DFT results

With rev-vdW-DF2, we obtain for MnTe3 (P21/m) a mass density of 7.007 g/cm3, a mean nearest-neighbour (NN) spacing of 2.717 Å, a unit cell dimension a of 6.273 Å, a b-axis lattice constant of 3.622 Å, a c-axis lattice parameter of 9.649 Å and a cell angle beta (conventional cell) of 108.9 degrees. With PET-OMat-S (machine-learned potential), we obtain for InGa5P6 (Pmm2) (remark: without LO-TO splitting) a highest Γ-point phonon frequency of 370 cm-1. With DFT (PBEsol), we obtain for KBrF6 (R-3m) a mass density of 3.120 g/cm3, a mean nearest-neighbour (NN) spacing of 2.020 Å, a unit cell dimension a of 7.664 Å, a c-axis lattice parameter of 7.314 Å and a d_avg (F site to first-shell neighbours) of 1.893 Å. With r2SCAN+rVV10, we obtain for ordered Mo0.75W0.25O3 (Cm) a unit cell dimension a of 7.732 Å, a b-axis lattice constant of 7.406 Å, a c-axis lattice parameter of 7.205 Å, a mass density of 5.610 g/cm3, a mean nearest-neighbour (NN) spacing of 1.767 Å and a cell angle beta (conventional cell) of 107.8 degrees. With r2SCAN meta-GGA, we obtain for SrLu2HfO6 (R-3) a bulk modulus B_0 of 126 GPa. In the lab, unstrained LaIrAs (I41md) shows a band gap of 0 eV (a metal, no gap). Calculations on LaIrAs (I41md) (uniaxial strain ε = -4.5% along [100]) with v2-sregTM yield a calculated energy band gap of 0.00 eV. Calculations on IrPdGe2Si2 (R-3m) with DFT-LDA (remark: doubtful: it includes the strain energy of another functional's geometry) yield an E_form of -0.30 eV per atom. With DFT-LDA, we obtain for LiZrRhGe (F-43m) a calculated direct gap E_g,dir of 1.895 eV. Calculations on CsHfCl3 (P63/mmc) with DFT (PBEsol) (remark: without LO-TO splitting) yield a highest Γ-point phonon frequency of 271 cm-1. With DFT (PBEsol), we obtain for FeCo2Ni9 (P4/mmm) (at 2 GPa) a unit cell dimension a of 3.459 Å, a c-axis lattice parameter of 10.38 Å, a mass density of 9.385 g/cm3, a mean nearest-neighbour (NN) spacing of 2.441 Å, a smallest first-neighbour distance of cobalt of 2.436 Å and a longest Co bond length in the first coordination shell of 2.449 Å. Calculations on ordered SnS0.2Te0.8 (Imm2) ((100) plane strained biaxially by +3%) with PET-MAD-S 1.6 (machine-learned potential) yield a V/N of 32.9 Å³/atom. With DFT (PBEsol), we obtain for Rb2NaFeBr6 (Fm-3m) (lattice parameters set to Cs2NaFeBr6 values) a magnetization M of 0.50 Bohr magnetons per atom. With r2SCAN meta-GGA, we obtain for Sc4Ag2LiAl (R-3m) a C33 of 136.4 GPa, a C44 of 30.03 GPa, a Poisson's ratio (Hill) of 0.295, a longitudinal sound speed in the polycrystalline material of 5.116 km s⁻¹, a transverse wave speed c_T in a polycrystalline solid of 2.757 km s⁻¹ and a θ_D from the mean sound velocity of 337.3 K. With r2SCAN meta-GGA, we obtain for V6Ga2C (I4/mmm) (ε_biax = +1.5% in the (100) plane, all other strains zero) a density of states N(E) averaged over approximately E_F ± 0.2 eV of 0.774 states/eV per atom, a strain energy of 5.901 meV/atom and a ⟨σ_∥⟩ (tension positive) of 5.228 GPa. Calculations on Na4AuI2Cl (P-1) with PET-MAD-S 1.6 (machine-learned potential) yield a Hill shear modulus of 11.49 GPa, a modulus of elasticity (Hill average) of 29.01 GPa, a Poisson's ratio (Hill) of 0.262, a longitudinal sound speed in the polycrystalline material of 2.922 km s⁻¹, a transverse wave speed c_T in a polycrystalline solid of 1.659 km s⁻¹ and a θ_D from the mean sound velocity of 179.3 K. With PET-OMat-S (machine-learned potential), we obtain for CrGa3 (I4/mmm) (remark: not the ground state) a V/N of 15.4 Å³/atom. As measured, unstrained BeO (P63mc) has a band gap of 10.6 eV. Calculations on bromellite (BeO) (sheared by +3.6% between the [11-20] and [1-100] axes) with DSH yield a calculated energy band gap of 11.43 eV. Calculations on Ag4ScGaB2S8 (C2) with MACE-MPA-0 (machine-learned potential) yield an E_form of -0.52 eV per atom. Calculations on W2Mo (Cmcm) (+2.4% biaxial strain in the (001) plane, other dimensions held) with CHGNet 0.3.0 (machine-learned potential) yield a strain energy of 35.33 meV/atom and a ⟨σ_∥⟩ (tension positive) of 13.73 GPa. Calculations on AgCu8 (C2/m) with DFT-LDA (remark: doubtful: it includes the strain energy of another functional's geometry) yield a relative energy vs. the I4/mmm polymorph of 5.95 meV/atom. With r2SCAN meta-GGA, we obtain for ScIn2SiS2 (C2/c) (at 2 GPa) a unit cell dimension a of 6.654 Å, a b-axis lattice constant of 12.72 Å, a c-axis lattice parameter of 6.473 Å, a mass density of 4.764 g/cm3, a mean nearest-neighbour (NN) spacing of 2.644 Å and a smallest first-neighbour distance of indium of 2.701 Å. With r2SCAN meta-GGA, we obtain for Li2NbVSe4 (P-6m2) (remark: without LO-TO splitting) a highest Γ-point phonon frequency of 400 cm-1. With r2SCAN meta-GGA, we obtain for K2AcBiSe4 (P2/m) a calculated direct gap E_g,dir of 2.199 eV. With DFT-LDA, we obtain for CoAu2SnIn (P3m1) (ferromagnetic order) a density of states N(E) averaged over approximately E_F ± 0.4 eV of 0.700 states/eV per atom, a spin polarization P close to the Fermi level of -36.90 % and a largest local magnetic moment (spin contribution) of 0.690 μB.